Simulation summary

PBEsol (partly with r2SCAN force constants) + T-matrix and Boltzmann transport gives Mn in an interstitial position (Mn_{i}) in β-silicon carbide (charge +2, 5 unpaired electrons, no free-carrier scattering, 1e20 defects/cm³) (remark: the same calculation in r2SCAN missed its lab check on dopants that give free carriers; the defect's scattering is probably a little low; leaves out scattering by the defect's spin or reorientation; may not be converged in the phonon mesh) a LTC at room temperature with the defect modelled as massless and altering only the interatomic force constants of 306 W m-1 K-1.
r2SCAN ΔSCF on r2SCAN+rVV10 geometries predicts that a C atom (bonded to 3 H and C; one of 4 alike) of intact adsorbed Hf(NEtMe)4 on pristine Mo(110) (coverage 0.65 per nm²) (remark: its lab check passed, but had no case like this; a charge-transfer final state, so the main line may lie higher) has a binding energy of the C 1s photoemission line (zero at the Fermi level, calibrated using one measured line) of 285.44 eV.
DFT-r2SCAN predicts that an O atom (neighbours Ga at 1.86 Å (which has 3 O), Ga at 1.99 Å (6 O), In at 2.11 Å (6 O), In at 2.57 Å (5 O); 2.87 Å from the defect) at an O vacancy with one H 2.0 Å away (charge 0; as H on metal; the missing O was bonded to 2 Ga and 1 Zn; the metals nearest to the vacant site are Ga at 1.6 Å, Zn at 2.1 Å, Ga at 2.3 Å, Ga at 3.1 Å and Zn at 3.1 Å) in amorphous In-Ga-Zn-O (In:Ga:Zn = 1:2:1) (remark: not checked against measurements; a learned potential made the glass; this form is never the stable one in HSE06) has a ¹⁷O isotropic hyperfine coupling constant of -39.2 MHz, a ¹⁷O hyperfine tensor eigenvalue closest to zero of -27.4 MHz, an intermediate-magnitude principal value of the ¹⁷O hyperfine tensor of -27.7 MHz and a ¹⁷O hyperfine principal value (largest in magnitude) of -62.6 MHz.
RPBE predicts that diffusion of the pair of substitutional S and a vacancy on Ni sites along the Σ5 (210)[001] symmetric tilt grain boundary in CsCl-type NiAl (remark: not checked against measurements; a path might leave an antisite behind; may depend on the cell's width; a lower path may exist) has a migration energy barrier in the [001] direction of 1.28 eV, a minimum migration barrier over directions, relative to the bulk value of -1.20 eV and a migration barrier in the easiest direction minus the bulk's, plus the segregation energy of -2.69 eV.
RPBE//r2SCAN+rVV10 predicts that the etch step (*Si)2(*SiCl)SiCl + Cl(g) → Si-Cl-Si, with the radical bridging the two atoms whose bond has parted (Cl• breaking the Si-Si dimer bond; doped with P; P in place of a subsurface Si, two bonds from the site) on Si(100)-(2×1), with one Cl on each dimer atom (1.18 nm² cell) (remark: not checked against measurements; a structure isn't fully relaxed; without the halogen atom's spin-orbit coupling) has a reaction energy from the separated reactants to the product of -0.40 eV.
DFT-r2SCAN predicts that interstitial Re in Ti3SiC2 [P63/mmc] (remark: not checked against measurements) has a dissolution energy of Re, referenced to bulk Re of 1.56 eV.
RPBE//rev-vdW-DF2 gives the reaction W(CH3)6* → W(CH2)(CH3)5* + H* on Si-terminated tetragonal WSi2(112) precovered with 7.2 H per nm² (1.24 nm² cell) (remark: only an estimate, as no saddle converged; the clean surface's value is doubtful) a TS energy shift, covered minus clean surface, gas-referenced of -0.04 eV.
r2SCAN on r2SCAN+rVV10 geometries predicts that a Si atom (in a molecule with no bond to the surface; bonded to N and 3 C; one of 2 alike) of intact adsorbed SiMe3(NHSiMe3) on amorphous HfO2 with 6.7 OH per nm² (coverage 0.84 per nm²) (remark: one small patch, and a learned potential made the glass) has an initial-state Bader charge of Si (no core hole) of 2.86 e, a Bader charge of Si with the core hole (hole charge included) of 2.18 e and an adsorbate's uptake of Bader electrons in response to core ionisation (overstates the charge transfer) of 0.07.
DFT (LDA) predicts that HfO2 in the tetragonal P42/nmc structure with Na replacing 6.25% of the cations, charge-balanced by vacancies on 4.69% of the O sites (stress-free, one quasi-random Hf30Na2O61 cell) (remark: the same calculation in r2SCAN+rVV10 missed its lab check; the tetragonal cell is distorted, and is tetragonal only on average) has an energy above the polar orthorhombic phase (Pca2_1) of -48.0 meV per formula unit.
ωB97M-V/SMD//B3LYP-D4 predicts that the aqueous oxidation of the Si-Si bond of SiH(SiH3)2-SiH3 (a cluster model of silicon) by HO2⁻ (4 further explicit waters, etchant at 1 mol/L, multistep oxidation) (remark: this method missed its lab check) has a G_rel of the reactant complex (RC) at 25 °C, with the infinitely separated reactants set to zero of 26.8 kJ/mol, a Gibbs free energy change at 25 °C from the separated reactants to transition state 1 (Si-O bond-forming step) of 33.1 kJ/mol, a Gibbs energy change on forming the intermediate (bond not yet broken) from the isolated reactants at 25 °C of 19.8 kJ/mol, a G(TS2) − G(separated reactants) for Si–O bond making, Si–Si and O–O bond breaking and H transfer at 25 °C of 51.4 kJ/mol and a Gibbs energy ΔG of the post-reactive complex relative to the reactants at infinite separation (25 °C) of -479.6 kJ/mol.
rev-vdW-DF2//r2SCAN+rVV10 gives the reaction 1/2 H2(g) → H(surface) on reconstructed clean β-Ga2O3(010) surface after adsorption of 20.4 H/nm² (1.37 nm² cell) (remark: not checked against measurements; a rebuilt layer, which a real surface needn't reach) a coverage-averaged reaction energy, 14.6 nm⁻² → this coverage of 0.18 eV.
PBEsol on HSE06 geometries predicts that a N-site vacancy next to Cd on the Ga site (V_{N}–Cd_{Ga}) in gallium(III) nitride (GaN) (charge +1, spin 1/2, about Cs symmetry, nucleus: Ga with 4 N at 1.93 to 1.99 Å, 6.23 Å from the atom with the most spin, mean of 2 alike) (remark: this charge is never the stable one; rough, as it's sensitive to the k-mesh; the isotropic part lacks core polarization) has an isotropic hf interaction constant a of ⁶⁹Ga of 29.4 MHz and an axial hyperfine coupling constant b of ⁶⁹Ga (with A∥ = a + 2b) of 1.49 MHz.
BEEF-vdW on rev-vdW-DF2 geometries gives an ordered monolayer of the aminosilane C15H35NOSi (O-H* + R-SiMe2(NMe2) → O-SiMe2R* + HNMe2, R = 11-hydroxyundecyl) on hydroxylated α-Al2O3(0001) (15.3 bridging OH/nm²) (remark: this kind of calculation missed its lab check) a surface density that minimises the energy per adsorbed molecule (2.04, 2.56 and 3.41 compared) of 2.04 molecules/nm².
r2SCAN+rVV10 predicts that the band of the rock of CH3 bonded to N (mixed with the rock of CH3 bonded to C; the higher in wavenumber of 2 such; 2 modes per cell) at the reacting site before the step N-Hf(NH2)(NEtMe)2* + NH3 → N-Hf(NH2)2(NEtMe)* + HNEtMe (earlier: Hf(NEtMe)4 binds at N-H and loses NEtMe as HNEtMe, then NH3 replaces the grafted group's NEtMe with NH2, releasing HNEtMe) on β-Si3N4(0001) with 6.0 NH2 and 6.0 NH per nm² (1.5 nm² cell) (remark: such values missed their lab check in r2SCAN+rVV10) has a lowest harmonic normal-mode frequency within the band of 1229 cm-1 and an ω_harm (highest mode of the band) of 1237 cm-1.
HSE06-D3(BJ)//r2SCAN+rVV10 gives the reaction Ti(NMe2)3* → Ti(NMe2)2* + NMe2* (further dissociation; following Ti(NMe2)4 → Ti(NMe2)3* + NMe2*; the grafted Ti is bonded to three O of the surface) on bare TiO2 anatase (101) (1.16 nm² cell) (remark: not checked against measurements) an energy change of the reaction of 1.22 eV and a reaction energy (to the product, at the best site found) of 0.11 eV.
DFT-r2SCAN predicts that an O atom (neighbours Zn at 1.89 Å (which has 4 O), Zn at 1.95 Å (4 O), Zn at 1.98 Å (4 O), Zn at 2.05 Å (4 O); 3.9 Å from the defect) at an O vacancy (charge +2; the missing O was bonded to 2 In and 2 Zn; nearest metals In at 2.2 Å, Zn at 2.2 Å, In at 2.4 Å, Zn at 2.5 Å and Zn at 3.2 Å) in indium zinc oxide (amorphous, 1 In per 5 Zn) (remark: not checked against measurements; a learned potential made the glass; the structure isn't a minimum in HSE06; without the cell's charged background, about 0.2 eV higher per unit of positive charge; with the core hole its sign may differ) has an O 1s XPS binding energy shift (initial-state approximation) referenced to the mean of all O sites in the defect-free film of -0.01 eV and an O 1s binding energy shift without final-state effects, relative to the same atom in the absence of the defect of 0.81 eV.
DD-r2SCAN gives Ni on the Zr site (Ni_{Zr}) in baddeleyite (zirconium oxide) (net spin 2 μB at charge +2 and 1 μB at charge +1, in a metastable form at charge +2) (remark: the same atoms are lower as another defect; such values missed their lab check) a vertical transition energy for radiative electron capture, initial charge state +2 of 4.01 eV.
DFT-r2SCAN gives an extra La atom in amorphous Y2Si2O7 (charge +2, mean over cells' lowest sites) (remark: this method missed its lab check; a learned potential made the glass; charge or spin leaves the guest in some cells) a separation of the lanthanum atom from its closest neighbor of 2.31 Å.
rev-vdW-DF2 gives SiH3N(CH3)2* on NbSi2(10-12) (Si-terminated) with 16.3 F per nm² pre-adsorbed (1.53 nm² cell) (remark: the surface itself rearranges; it may split as it lands; the layer has a lower arrangement that the search missed; may include a further rebuilding of the surface) a Bader net charge Q_ads of 0.31 e, a work-function difference between the surface with and without the adsorbate of -0.78 eV and a top harmonic vibrational frequency of the adsorbed species of 3030 cm-1.
harmonic transition-state theory on rev-vdW-DF2 predicts that the reaction COH* → OH* + C* on Al-terminated D023-ZrAl3(110) (remark: this method missed its lab check on barriers) has a log10 of the reverse rate constant in s⁻¹ at 300 °C, per site at unit coverages of -4.9.
harmonic transition-state theory on RPBE//rev-vdW-DF2 gives the reaction Cu(dmap)2* → Cu(CH3N(CH3)CH2CH(CH2)O)(dmap)* + H* on Al-terminated θ-CuAl2(001) precovered with 2.7 CH3CH(CH2)CH3 per nm² (1.83 nm² cell, dmap: 1-dimethylamino-2-propoxide) (remark: the surface itself rearranges; the layer rearranges into a higher form than its reference, and a lower one may exist; the search may have missed a lower arrangement of the layer; may be too fast, as any rise to the separated fragments isn't counted) a log10 k_f(200 °C) in s⁻¹ of -4.0, a log10 k_f(300 °C) in s⁻¹ of -1.1 and a log10 k_f(400 °C) in s⁻¹ of 1.0.
DFT-HSE06 predicts that a V_Si(H)_4 complex in the near-interface region of Si3N4 on Si(001) (1.2 Å into the Si from interface 1) (remark: one site in one model; includes a wider rearrangement of the stack; the carrier is trapped on other atoms nearby; not checked against measurements) has a binding energy (positive if bound) relative to 4 separate atoms of interstitial H 8.5 Å into the Si (Fermi level at mid-gap of Si) of 7.48 eV and a binding energy (positive if bound) relative to 4 separate atoms of interstitial H 8.5 Å into the Si (Fermi level at the CBM of Si) of 6.91 eV.
rev-vdW-DF2 predicts that the reaction Rh(EtCp)(cod)* → Rh(cod)* + (EtCp)* on Rh(111) precovered with 5.7 NH per nm² (1.57 nm² cell, cod: 1,5-cyclooctadiene) (remark: this method missed its lab check on clean surfaces' barriers; the clean surface's value is doubtful; the saddle is mainly another motion than the bond's breaking; it binds differently on the clean surface) has a TS energy shift, covered minus clean surface, gas-referenced of 1.15 eV.
DFT-HSE06 gives F on the O site next to Al on the Ge site (F_{O}–Al_{Ge}) in hexagonal germanium oxide (charge +1, spin 1/2, about C1 symmetry, nucleus: Ge with 4 O at 1.73 to 1.75 Å, 4.03 Å from the atom with the most spin) (remark: HSE06, which gave the structure, may spread the hole too far; the isotropic part lacks core polarization) a ⁷³Ge Fermi contact hyperfine interaction of 2.76 MHz and a uniaxial part (A∥ − A_iso)/2 of the Ge-73 hyperfine tensor of -0.09 MHz.
RPBE//rev-vdW-DF2 gives the surface step MoF5* + Si* → MoF4* + SiF* on the Si-terminated tetragonal MoSi2(112) surface carrying 16.9 preadsorbed Si per nm² (1.24 nm² cell) (remark: the layer has a lower arrangement that the search missed; the surface itself rearranges; the layer rearranges into a lower form than its reference; the clean surface was searched harder than the layer) a TS energy shift, covered minus clean surface, gas-referenced of 0.88 eV.
transition-state theory on ωB97M-V//r2SCAN+rVV10 with a CCSD(T) cluster correction predicts that the reaction Ga(C2H5)2* → GaH(C2H5)* + C2H4(g) (β-hydride elimination; the group's β H atom goes to the Ga atom that bore the alkyl) at the two atoms of one dimer (Ge-Ga(C2H5)2 and Ge-H) on Ge(001)-(2×1) with all other surface sites capped by H (2.56 nm² cell) (remark: not checked against measurements) has a log10 k (k in s⁻¹) at 300 °C of 0.2, a log10 k (k in s⁻¹) at 400 °C of 2.1 and a log10 k (k in s⁻¹) at 500 °C of 3.5.
RPBE on rescaled r2SCAN geometries gives an unsupported Ø 1.94 nm nanowire with [110] axial orientation, made of cobalt disilicide (CoSi2) [Fm-3m, #225] (89 atoms per repeat, as Co30Si59) a density of states at the Fermi level of 0.550 states/(eV atom).
HSE06 on r2SCAN geometries gives an O atom (bonded to 1 Ga and 2 Zn; 3.98 Å from the defect) at interstitial H (charge -1; as a hydroxyl; nearest metals In at 2.5 Å, Zn at 2.7 Å, Zn at 2.7 Å, In at 3.6 Å and Ga at 3.6 Å) in amorphous InGaZnO4 of low density (4.75 g/cm³) (remark: such values missed their lab check; a learned potential made the glass; metals trap two of the electrons, and in HSE06 such forms are almost never as stable as charge +1) a ¹⁷O quadrupole coupling C_Q (eQV_zz/h) of 4.76 MHz.
ωB97M-V/C-PCM//B3LYP-D4 gives H2O2 cleavage of the Ga-N bond in Ga(OH)F(H2O)-NHGa(OH)2(H2O), a cluster model of GaN, in aqueous solution, with the O-O bond of H2O2 left intact (3 further explicit waters, etchant at 1 mol/L, a path on which the metal first binds the new group) (remark: this method missed its lab check; the change with temperature is unreliable; the metal has fewer neighbors than in many solids, so may react far more easily than its film; the metal may hold too few waters; ωB97M-V's barriers on metals are below measured ones; forms with a further bridge, which can be much lower, were left out) a log10 of the Eyring rate constant per bond (s⁻¹) at 80 °C and 1 M etchant of 3.0.
LAK ΔSCF on r2SCAN geometries gives an O atom (neighbours Ga at 1.81 Å (which has 4 O), Zn at 1.87 Å (4 O), Zn at 2.07 Å (5 O); 2.63 Å from the defect) at an O vacancy (charge +2; the missing O was bonded to 2 Ga and 2 Zn; nearest metals Ga at 2.2 Å, Zn at 2.4 Å, Zn at 2.5 Å, Ga at 2.6 Å and Ga at 3.2 Å) in gallium zinc oxide (amorphous, 1 Ga per 1 Zn) (remark: not checked against measurements; a learned potential made the glass; without the cell's charged background, about 0.2 eV higher per unit of positive charge) an E_B(O 1s) − ⟨E_B(O 1s, defect-free film)⟩ of -0.26 eV.
rev-vdW-DF2 gives Ni(CH2CHCH2)2* → Ni(CH2CHCH2)* + CH2CHCH2* on Ni/Si-terminated NiSi(111) with 2.6 Si/nm² preadsorbed (1.16 nm² cell) a r(Ni···C) of the scissile bond in the transition structure of 2.66 Å, an absolute value of the transition-state imaginary frequency, frozen slab of 60 cm-1, a net Bader charge on the adsorbate in the activated complex of -0.72 e and a zero-point energy correction to the forward activation energy of -0.01 eV.
DFT-r2SCAN predicts that Si-substituted Pca2₁ Hf0.25Zr0.75O2, 6.25% of cation sites (stress-free, one quasi-random Zr23Hf7Si2O64 cell, single domain, axis 1 the long one and 3 along the polarization as counted from fluorite) (remark: not checked against measurements; a more distorted form of the stress-free polar phase is lower) has a d33,f (clamped film, along c) of -5.76 pm/V.